First-principles data

compound, symmetry, system, method, remark, result
"Ru (0001), bare", -, "reaction Ru(EtCp)2 → C14H17Ru* + H* (by C-H scission; Ru(EtCp)2 = bis(ethylcyclopentadienyl)ruthenium) at a full inhibitor layer of chlorotrimethylsilane (bound by SiMe3Cl → SiC3H8Cl* + ½ H2; 1.9 per nm²), lateral cell area: 1.57 nm²", rev-vdW-DF2//r2SCAN+rVV10, "not checked against measurements; an unconfirmed saddle; other bonds change too; the inhibitors move aside, over an unknown barrier", "energy of the transition state with respect to the separated reactants -1.45 eV; ETS(inhibited) − ETS(uninhibited), each at its best site 0.39 eV"
hexagonal InN, "P63mc, #186", "IDB* configuration of the (10-10) inversion domain boundary, p-type, carrier concentration 10×10²⁰ cm⁻³", HSE06 on r2SCAN geometries, not checked against measurements; the cell has little or no gap, planar fault energy 194 mJ/m²
(111) face of germanium capped with chlorine atoms, -, "reaction SiH3(g) + Cl* → SiH3Cl(g) (abstraction by a radical) at a surface Ge atom, 1.25 nm² slab cell", HSE06-D3(BJ)//r2SCAN+rVV10, r2SCAN+rVV10 missed its lab check on barriers, forward reaction barrier from the adsorbed state 0.14 eV; ETS − E(separated reactants) -0.05 eV
AlN(0001) slab in which three of every four top aluminum atoms carry NH2 and the fourth carries NH3, -, "bis(cyclopentadienyl)dihydridomolybdenum adsorbed, lateral cell area: 1.00 nm²", ωB97M-V//r2SCAN+rVV10, not checked against measurements; the polar slab has an unscreened field, "molecular E_ads, negative for exothermic adsorption -0.82 eV"
interstitial hydrogen in amorphous indium gallium zinc oxide (In:Ga:Zn = 10:1:1), -, -, DD-PBE0, a learned potential made the glass; not checked against measurements, std. dev. among sites of the +1/-1 transition energy level (only hydride sites kept for q = -1) 0.19 eV
"Mo(110), with half a layer of O in threefold hollows (2×1)", -, "Cl atom (in Cl3Ti; bonded to Ti) of the adsorbed product of the step TiCl4 → TiCl3* + Cl*, coverage 0.89 per nm²", r2SCAN+rVV10, the product may have lower forms, d(Cl–Ti) 2.21 Å; vertical distance above the highest heavy atom of the adsorbate-free surface 3.3 Å
β-Si3N4, -, "H at an interstitial site neighboring H at an interstitial site, charge 0, C3h symmetry, local vibrational mode: the only one, mainly a stretch of H-H", DFT (r2SCAN), -, 1D anharmonic fundamental frequency along this mode 4243 1/cm; anharmonic first-overtone frequency 8261 1/cm; anharmonically corrected fundamental band position after exchange of both H for D 3048 1/cm; anharmonic H/D frequency ratio 1.392; percentage change in wavenumber from harmonic to anharmonic -5.0 %
"hydrogen interstitial defect in a-In-Zn-O, In/Zn = 2/1", -, S3 (168-atom structural model), DFT (r2SCAN), "a learned potential made the glass; the activation energy is too high, to judge by measurements", "effective long-range hopping barrier with the deepest site as energy zero, charge +1 1.62 eV"
gas-phase dissociation GeMe2(NH2) → GeMe(NH2) + CH3, -, -, B2GP-PLYP-D3(BJ)//ωB97X-D3(BJ), not checked against measurements, D_0 1.46 eV
the gas-phase dissociative ionization e⁻ + IrH(CO)2 → IrH(CO)⁺ + CO + 2 e⁻, -, -, r2SCAN-D4//ωB97X-D3(BJ), not checked against measurements, thermochemical threshold Eth(0 K) 10.75 eV
bare C54-TiSi2(001), -, "reaction [C6H6N]* + MoCl5 → Cl* + [C6H6N]MoCl4 at a full inhibitor layer of aniline (bound by aniline → C6H6N* + H*; 4.5 per nm²), 1.57 nm² cell, gas at 10 Pa", transition-state theory on optB88-vdW//r2SCAN+rVV10, "not checked against measurements; from a constrained structure, not a true saddle; the adsorbed precursor is ionized, so this holds only at about one per cell; the slab has a lower form; with estimated vibrations", "Arrhenius activation energy at 400 °C, relative to the adsorbed state 2.12 eV; decadic logarithm of the rate coefficient in s⁻¹ for reaction out of the adsorbed state at 400 °C -3.3"
amorphous HfO2 with 6.7 OH per nm², -, "reaction HfCl4 → HfCl3* + Cl* at a full inhibitor layer of HCOOH (bound by HCOOH + OH* → CHO2* + H2O; 6.7 per nm²), less one molecule per cell,, 1.19 nm² cell", ωB97M-V//r2SCAN+rVV10, "not checked against measurements; from a constrained structure, not a true saddle; one patch of a glass that a learned potential made", "energy of the transition state with respect to the separated reactants -0.82 eV; transition-state energy relative to the adsorbed state 0.56 eV; ETS(inhibited) − ETS(uninhibited), each at its best site 1.73 eV"
gaseous BCl3(SMe2)⁺, -, "doublet, in loosely held pieces, cation of: trichloro(dimethyl sulfide)boron", ωB97X-D3(BJ), -, ZPVE 2.294 eV
amorphous Al2O3 with 7.2 OH per 100 Å² of surface, -, "reaction [C2H3O2]* + Ru(tmm)(CO)3 → [C2H3O2]Ru(tmm)(CO)2* + CO (Ru(tmm)(CO)3 = tricarbonyl(trimethylenemethane)ruthenium) at a full inhibitor layer of acetic acid (bound by AcOH + OH* → C2H3O2* + H2O; 5.4 per nm²), less one molecule per cell,, cell footprint 1.11 nm², gas pressure set to 10 Pa", transition-state theory on HSE06-D3(BJ)//r2SCAN+rVV10, not checked against measurements; an unconfirmed saddle; one patch of a glass that a learned potential made; the reference layer relaxed to a lower form; the slab has a lower form; with estimated vibrations, "Arrhenius activation energy at 250 °C, relative to the adsorbed state 1.88 eV; decadic logarithm of the rate coefficient in s⁻¹ for reaction out of the adsorbed state at 250 °C -6.1; log kb (base 10, backward reaction, s⁻¹) at 250 °C 5.1; log10 of the probability of reaction per gas-surface collision at 250 °C -18.9"
reaction C2H2* → 2 CH* on Mo/Si-terminated tetragonal MoSi2(110), -, -, harmonic transition-state theory on optB88-vdW//rev-vdW-DF2, the same calculation in rev-vdW-DF2 missed its lab check on barriers, log10 of the forward rate constant in s⁻¹ at 200 °C -3.5; log10 of the forward rate constant in s⁻¹ at 300 °C -0.5; log10 of the forward rate constant in s⁻¹ at 400 °C 1.6; log10 of the backward rate constant in site⁻¹ s⁻¹ at 300 °C and unit coverages -8.2; log10 of the reactive sticking coefficient at 300 °C 0.0
gas-phase reaction Si2H6 → 2 SiH3, -, -, a collision-limit estimate on PBE0-D3(BJ) with Lindemann falloff, not checked against measurements, "log10 of the upper-bound rate coefficient in s⁻¹ (300 °C, 100 Pa N2 buffer gas) -10.7"
(0001) surface of cobalt with one adatom, -, "reaction Co* + CH3COOH(g) → Co(CH3COO)* + 0.5 H2(g) at the added Co atom (originally bonded to 3 Co), lateral cell area of 1.31 nm²", rev-vdW-DF2//r2SCAN+rVV10, not checked against measurements, ligand uptake energy (negative = exothermic) -1.34 eV
"CoSi2 (fluorite, C1), Σ11 (113)[1-10] symmetric tilt GB, Sn on Si site", -, solute coverage of one atom per 0.94 nm², DFT (PBEsol), not checked against measurements, "minimum segregation energy over all sites, relative to a substitutional site in bulk CoSi2 (negative if bound) -0.88 eV"
F-decorated dangling bond on an As atom bonded to two Ga and one In near the interface between Al2O3 and the In0.5Ga0.5As(110) substrate, -, "In0.5Ga0.5As side of interface 2, the lower (110) face of In0.5Ga0.5As against Al2O3, 1.0 Å in", TASK, one site in one model; a metastable level in HSE06; a lower structure may be missing; the passivant doesn't stay bonded at the defect; the defect moves or rebonds away from this site; its depth differs with its charge; the same calculation in HSE06 missed its lab check, -1/-2 CTL relative to the In0.5Ga0.5As VBM 0.14 eV
am-InGaZnO4, -, "O atom (bonded to 2 Ga and 1 Zn; to 1 In, 2 Ga and 1 Zn without the defect; 3.20 Å from the defect) at an O vacancy (charge 0; the missing O was bonded to 1 In, 1 Ga and 2 Zn; nearest metals Ga at 1.8 Å, In at 2.3 Å, Zn at 2.5 Å, Zn at 2.5 Å and Zn at 3.2 Å)", LAK on r2SCAN geometries, such values missed their lab check; a learned potential made the glass, ¹⁷O C_Q 3.64 MHz
"Si-O bond breaking by acid hydrolysis (H3O⁺, aqueous) in the Si(OSiH3)(OH)F-OSiH3 cluster model of SiO2", -, "3 additional explicit water molecules, 1 M etchant, associative mechanism", r2SCAN-D4/SMD//B3LYP-D4, "this method missed its lab check; probably too high, as the hydronium must stay beside the bond", Gibbs free energy of the product complex relative to the separated reactants at 25 °C 44.3 kJ/mol
gaseous [NbF5]2, -, name: niobium pentafluoride dimer, binary-encounter-Bethe (BEB) theory on Hartree-Fock orbitals with an ωB97M-V threshold, not checked against measurements; its ionization threshold is unsure; Hartree-Fock's electronic state may differ from DFT's, "σ_ion (total, electron impact, 15 eV) 0.00168 Å²; σ_ion (total, electron impact, 20 eV) 0.760 Å²; σ_ion (total, electron impact, 30 eV) 5.14 Å²; σ_ion (total, electron impact, 50 eV) 10.5 Å²; σ_ion (total, electron impact, 70 eV) 13.2 Å²; σ_ion (total, electron impact, 100 eV) 14.8 Å²"
a-GaZnO (Ga:Zn = 2:1), -, "Zn atom (bonded to 3 O and 1 H; to 4 O without the defect; 1.69 Å from the defect) at an O vacancy holding one H (charge -1; as H on metal; the missing O was bonded to 2 Ga and 1 Zn; nearest metals Ga at 1.3 Å, Ga at 2.0 Å, Zn at 2.1 Å, Ga at 3.1 Å and Ga at 3.3 Å)", LAK on r2SCAN geometries, "such values missed their lab check; a learned potential made the glass; metals trap two of the electrons, and in HSE06 such forms are almost never as stable as charge +1; the sign means little, as η is near 1", nuclear quadrupole coupling constant C_Q of ⁶⁷Zn -27.2 MHz
NaCl-type GaN with beryllium substituting for 2.08% of the cations and oxygen for 2.08% of the anions, -, "0 GPa, Ga47BeN47O quasirandom supercell, single configuration", DFT (r2SCAN), not checked against measurements, a-axis lattice constant 4.216 Å
diamond cubic Si, -, "substitutional Bi dopant, defect charge +1, carrier-phonon scattering not included", PBEsol (partly with r2SCAN force constants) + T-matrix and Boltzmann transport, "the same calculation in r2SCAN missed its lab check on dopants that give free carriers; rough, as it's largely extrapolated to long waves; from a small supercell, whose images affect the defect strongly", phonon thermal conductivity at room temperature and a defect density of 1 × 10²¹ cm⁻³ 14.7 W m-1 K-1
amorphous SiO2 with 4.1 OH per nm², -, "C atom (in a molecule with no bond to the surface; bonded to 3 H and N; one of 4 alike) of intact adsorbed Zr(NEtMe)4, coverage 0.69 per nm²", PBEsol ΔSCF on r2SCAN+rVV10 geometries, "its lab check passed, but had no case like this; one small patch, and a learned potential made the glass; the surface is metastable, as it has a lower form; at best metastable, as a reacted form is lower", "C 1s binding energy (referenced to the vacuum level of the adsorbate-free surface, calibrated to one measured line) 290.97 eV"
P42/nmc HfO2 containing 12.5 cation% V and compensating cation vacancies on 3.12% of the cation sites, -, "0 GPa, Hf27V4O64 quasirandom supercell, single configuration", hybrid DFT (HSE06), "the same calculation in r2SCAN+rVV10 missed its lab check; the tetragonal cell is distorted, and is tetragonal only on average", "mean static dielectric constant at fixed strain 28.4; lowest principal low-frequency permittivity at constant strain, electronic plus ionic 20.2; intermediate principal value of the clamped static dielectric tensor 28.0; largest principal static εr at constant strain 36.9"
H-covered Ge(110), -, "neutral C atom on Ge's site, 1.36 nm² cell", HSE06-D3(BJ)//r2SCAN+rVV10, r2SCAN+rVV10 missed its lab check, "energy change on moving the atom from the sixth layer to the top layer -1.70 eV; 6th-to-2nd-layer segregation energy, negative when segregation is favoured -0.46 eV; E(layer 3) − E(layer 6) -0.10 eV; segregation energy to the 4th atomic layer from the 6th (negative = energetically favored) -0.04 eV"
Cl⁻ + TaCl2 dissociation channel of isolated TaCl3⁻, -, -, ωB97M-V//ωB97X-D3(BJ), not checked against measurements; a ground state's spin is unsure, dissociation energy at 0 K 2.65 eV
"near-interface regular oxygen atom, a-HfO2 on a-InGaZn4O7", -, "5.5 Å into the amorphous HfO2 from interface 2, total charge +1, reaction: among the atoms of O-H, a step that breaks O-H, O-Hf, Hf-H and Hf-O and forms Ga-O, O-Hf, O-Hf, Hf-O, Hf-O, Hf-O and O-H", HISS, one path at one site in one model; a more direct path may be much lower; an end point may not be fully relaxed; not checked against measurements, forward reaction barrier 0.28 eV; backward barrier 1.62 eV
polar orthorhombic (Pca21) HfO2 with Lu on 18.8% of the cation sites and compensating vacancies on 4.69% of the O sites, -, "stress-free, one quasi-random Hf26Lu6O61 cell, single domain, axis 1 the long one and 3 along the polarization as counted from fluorite", hybrid DFT (HSE06), not checked against measurements; the polar phase is strongly distorted; a more distorted form of the stress-free polar phase is lower, elastic stiffness constant C44 65 GPa; elastic stiffness constant C55 57 GPa; elastic stiffness constant C66 86 GPa
a-InGaO (In:Ga = 3:1), -, "Ga atom (bonded to 4 O at 1.83 to 1.90 Å), sample 1, generated by quenching, no defect introduced", HSE06 on r2SCAN geometries, such values missed their lab check; a learned potential made the glass, ⁷¹Ga quadrupolar coupling constant C_Q 36.3 MHz